First-principles data

Within r2SCAN+rVV10, PbRb3F7 in Cm, monoclinic is found to have an enthalpy of formation of -2.7 eV per atom. Within r2SCAN, Sc5Ge3 in P63/mcm, hexagonal is found to have an enthalpy of formation of -0.9 eV per atom. CdRbAs3O6 in Pbcm, orthorhombic was studied in r2SCAN, where its enthalpy of formation equals -1.4 eV per atom. InHgTi6 in Pm-3, cubic was studied in r2SCAN, where its enthalpy of formation equals -0.2 eV per atom. InTe in Cmc21, orthorhombic was studied in r2SCAN, where its enthalpy of formation equals -0.4 eV per atom. In the lab, InTe (I4/mcm) shows a formation enthalpy of -17.2 kcal/mol (298 K). KOsO3 in Pm-3m was studied in r2SCAN, where its enthalpy of formation equals -1.4 eV per atom. Within r2SCAN, V5NiGe2 in I4/mcm is found to have an enthalpy of formation of -0.4 eV per atom. Within r2SCAN, IrInGa2 in P42/mnm is found to have an enthalpy of formation of -0.3 eV per atom. Within optB86b-vdW, rock-salt TlCl in Fm-3m is found to have an enthalpy of formation of -1.1 eV per atom. Experimentally, TlCl (Pm-3m) has a formation enthalpy of -49.37 kcal/mol (298 K). AgZnAlO3 in R3m was studied in r2SCAN, where its enthalpy of formation equals -1.9 eV per atom. IrMg2BaH8 in Pmmm, orthorhombic was studied in r2SCAN, where its enthalpy of formation equals -0.4 eV per atom. TaLiSi2O7 in P21, monoclinic was studied in r2SCAN, where its enthalpy of formation equals -3.0 eV per atom.